{"formula": "cyclo[CH2CHCHCHCHCH] adsorbed on Ir(100)", "xc": "rev-vdW-DF2", "shortest bond from adsorbate C to surface Ir [Å]": 2.13, "longest C-C bond length within the adsorbate [Å]": 1.52}